Computed values

Q: What does HSE06@PBE give for InGa₂P₃ [Cm] (ε = +2.25% along [100], all other strain components zero)?
A: The calculated E_g is 1.80 eV.

Q: What does DFT-PBEsol give for InAl₅N₅Sb [P3m1] (-2% (0001) biaxial strain) (remark: doubtful)?
A: The energy relative to the unstrained structure is 10.97 meV/atom.